* orthorhombic AgCu₂Sn in Cmcm, No. 63: PET-OMAD-S (machine-learned potential) ΔH_f 0.02 eV/atom
* ScGaAl6N8 in F-43m: AM05 (remark: doubtful: it includes the strain energy of another functional's geometry) ΔH_f -1.37 eV/atom
* Ga4Sc2AlInO12 in P1: BLYP (remark: doubtful: it includes the strain energy of another functional's geometry) ΔH_f -2.35 eV/atom
* rhombohedral MgPbSSe in R3m, No. 160: PBE ΔH_f -0.89 eV/atom
* monoclinic copper diphosphide in P2₁/c, No. 14: LDA (remark: doubtful: it includes the strain energy of another functional's geometry) ΔH_f -0.16 eV/atom [lab value: formation enthalpy = -121 kJ/mol (298 K)]
* In3Ga2P2As3 in Imm2: PBE (remark: doubtful: it includes the strain energy of another functional's geometry) ΔH_f -0.26 eV/atom
* rhombohedral Al₈AsP₃Bi₄ in R3m, No. 160: PBE ΔH_f -0.15 eV/atom
* orthorhombic Pb₄HfZrSn₂O₁₂ in Amm2, No. 38: PBE ΔH_f -1.85 eV/atom
* monoclinic ZrSnSe₄ in C2/m, No. 12, 2D slab, number of layers: 1: PET-OMAD-S (machine-learned potential) (remark: doubtful: it includes the strain energy of another functional's geometry) ΔH_f -0.78 eV/atom
* orthorhombic TaTi₃Si₄ in Fmmm, No. 69: PW91 ΔH_f -0.44 eV/atom
* monoclinic Ge₃Sn₃N₈ in Pm, No. 6: MACE-MPA-0 (machine-learned potential) ΔH_f 0.09 eV/atom
* rhombohedral BaSrF₄ in R3̄m, No. 166: LDA (remark: doubtful: it includes the strain energy of another functional's geometry) ΔH_f -4.09 eV/atom
* orthorhombic SrCaGe in Pnma, No. 62: AM05 (remark: doubtful: it includes the strain energy of another functional's geometry) ΔH_f -0.58 eV/atom
* cubic rhenium ditelluride in Pa3̄, No. 205: PBEsol (remark: doubtful) ΔH_f 0.26 eV/atom
* SnGeO4 in Pmn21: RPBE (remark: doubtful: it includes the strain energy of another functional's geometry) ΔH_f -1.39 eV/atom
* monoclinic Na₂Be₂O₃ in P2₁/c, No. 14: MACE-MPA-0+D3(BJ) (machine-learned potential) ΔH_f -2.31 eV/atom
* Hf3N2O3 in Cmcm: PBE (remark: doubtful: it includes the strain energy of another functional's geometry) ΔH_f -2.82 eV/atom
* monoclinic GaIn₂B₅N₈ in Pm, No. 6: PBEsol ΔH_f -0.44 eV/atom
* Al2MnCu in P4/mmm: PBE ΔH_f -0.25 eV/atom
* cubic LiSrIn₃P₄ in P4̄3m, No. 215: PET-OMat-S (machine-learned potential) ΔH_f -0.43 eV/atom
* BiSbSeS2, sheet: PBE ΔH_f -0.29 eV/atom
* rocksalt magnesium telluride: PET-OMAD-S (machine-learned potential) ΔH_f -0.83 eV/atom [lab value: MgTe (phase not stated): formation enthalpy = -50 kcal/mol (298 K)]
* trigonal Mg₃ZnSi₂O₈ in P3̄m1, No. 164: MACE-MPA-0+D3(BJ) (machine-learned potential) ΔH_f -2.75 eV/atom
* monoclinic TiSn₃S₇Se in Cm, No. 8: PET-OMat-S+D3(BJ) (machine-learned potential) ΔH_f -0.68 eV/atom